DFT results

r²SCAN+D3(BJ) predicts that HgI2Br (P1) has a conduction-band effective mass of 0.70 m₀. r²SCAN+D3(BJ) gives I2Br (C2) a volume per atom of 41 Å^3/atom.